First-principles data

* Q³ α-cristobalite SiO$_2$(101) surface (4.9 SiOH nm⁻²), band of the symmetric N-C stretch of CH3 bonded to N (3 modes per cell) at the reacting site before the step O-Mo(NMe2)3* → O-MoH(NMe2)2* + MeN=CH2 (earlier: Mo(NMe2)4 binds at O-H and loses NMe2 as HNMe2), 1.6 nm² cell: GGA-PBEsol (remark: not checked against measurements; rough, from few k-points) IR intensity per cell summed over both in-plane directions 160 km/mol